Simulation summary

Crystal, Space group, Functional, Density of states within about 0.2 eV of the Fermi level [states/eV per atom], Shear modulus (Hill average) [GPa], Young's modulus (Hill average) [GPa], Elastic constant C11 [GPa], Elastic constant C12 [GPa], Elastic constant C13 [GPa]
tetragonal ScTiCu4GaAl, P4/mmm, GGA-PBEsol, 0.286, 60.36, 157.4, 241.2, 47.61, 111.7